DFT results

Formula	Symmetry	Case	Functional	Remark	Result
InAl2Sb3	Cc	interstitial Sb	r2SCAN+rVV10 with HSE06 band edges	further charges may be stable	unpaired-spin count for q = +3 0.00; unpaired-spin count for q = +2 1; unpaired-spin count for q = +1 0.00; unpaired-spin count for q = 0 1; unpaired-spin count for q = -1 0.00
Ba2Si5N8	Pmn21	aluminum-on-silicon substitution, site 4b at 0.25 0.66 0.19	r2SCAN with HSE06 band edges	-	unpaired-spin count for q = 0 1; unpaired-spin count for q = -1 0.00
hawleyite (CdS)	-	cobalt-on-cadmium substitution	r2SCAN with HSE06 band edges	-	unpaired-spin count for q = +1 4; unpaired-spin count for q = 0 3
KAuS5	Ibam	Au vacancy	r2SCAN with HSE06 band edges	From another starting structure this defect rearranged the whole cell, so a lower form exists, its energies are upper limits, and its levels may be wrong	unpaired-spin count for q = +1 0.00; unpaired-spin count for q = 0 1; unpaired-spin count for q = -1 0.00
K4Nb8SiO18(PO4)4	P-4m2	antisite silicon on the niobium sublattice, site 4i at 0.32 0.32 0.5	r2SCAN with HSE06 band edges	By its imaginary polar vibration the perfect crystal would distort at 0 K, and these numbers are for the undistorted form	unpaired-spin count for q = +1 0.00; unpaired-spin count for q = 0 1; unpaired-spin count for q = -1 0.00
HgBeSe2	I-42d	interstitial selenium	r2SCAN with HSE06 band edges	-	unpaired-spin count for q = +2 0.00; unpaired-spin count for q = +1 1; unpaired-spin count for q = 0 0.00
Cu2CdGeTe4	I-42m	Ni on Cu's site	r2SCAN+rVV10 with HSE06 band edges	further charges may be stable	unpaired-spin count for q = 0 1
Sr2CrN3	P-1	O on N's site, site 2i at 0.4 0.84 0.91	r2SCAN with HSE06 band edges	-	unpaired-spin count for q = +1 0.00; unpaired-spin count for q = 0 1